Simulation summary

We ran r2SCAN+rVV10 on Fe4Co3 [R-3m] (remark: doubtful: it includes the strain energy of another functional's geometry) and found that its formation energy is -0.2 eV/atom.
When SrLaGe4 [I-4m2] is calculated with HSE, the density of states within about 0.2 eV of the Fermi level is 0.326 states/eV per atom.
When Mg2Cd3Se2Te3 [Imm2] is calculated with HSE, the lattice constant a is 4.497 Å, the lattice constant b is 4.501 Å, the lattice constant c is 31.56 Å, the density is 4.817 g/cm³, the mean distance to the nearest neighbour is 2.716 Å and the shortest distance between two atoms is 2.617 Å.
We ran OFR2 on SnMoSe4 [Cm] and found that its density of states within about 0.4 eV of the Fermi level is 0.493 states/eV per atom.